DFT results

With r²SCAN+rVV10, we obtain for the (011) surface of CaCu2SnGeTe4 (P1) a surface energy σ of 0.4 J/m2.